Calculated properties

Crystal  Space group  System  Method  Remark  Result
V₂ZrHfSe₈  C2/m  two-dimensional (2D) nanosheet, 1 ML  rVV10  -  density of electronic states g(E) within roughly 0.2 eV on either side of the Fermi level 0.481 states/eV per atom; DOS spin polarization near E_F 78.70 %; maximum atom-resolved spin moment 1.247 μ_B
BiPd₂Ba₅  Fmmm  neutral Ba vacancy (V_{Ba}) (14-fold site), 32-atom supercell, elemental reference states  GGA-PBEsol  -  E_f 0.53 eV
Al₃CuY₂ (010) surface  Cm  8.9 Å thick film  GGA-PBEsol  -  surface energy 1.47 J/m²
Zn₄Ni₂Ir  I4/mmm  Ru on the Ir site (Ru_{Ir}), substitution level 1/4  GGA-PBEsol  -  substitutional energy 0.72 eV
Fe5Ga  C2/m  (100) surface, 3.4 Å film  HSE  -  net magnetic moment μ 2.59 μ_B/atom
Mo₄W₃Ta₂  P3̄m1  vanadium on the Mo site (next to 1 Mo, 3 Ta and 4 W), substitution level 1/16  GGA-PBEsol  -  substitutional energy -0.04 eV
W₃V₄Ti₂ (0001) surface  P3̄m1  8.0 Å thick film  r²SCAN  -  density of electronic states g(E) within roughly 0.2 eV on either side of the Fermi level 1.220 states/eV per atom
Pd₃Sr₂  C2/c  Ba on the Sr site (Ba_{Sr}), substitution level 1/12  HSE  -  substitutional energy 0.07 eV
Cu₂IrMg₄  R3̄m  -  MACE-MPA-0 (machine-learned potential)  without LO-TO splitting  highest phonon wavenumber at q = 0 (without LO–TO splitting) 286 1/cm
GaAlCuAgSe₄  Pm  -  HSE  -  volume 23.5 Å³ per atom
GaAl2As2Sb  Imm2  (010) surface, 12.4 Å film  r²SCAN  -  IP 4.93 eV
Bi₄As₃  R3̄m  neutral C interstitial defect (Cᵢ), Bi-rich limit, 28-atom supercell  r²SCAN  -  E_f 2.55 eV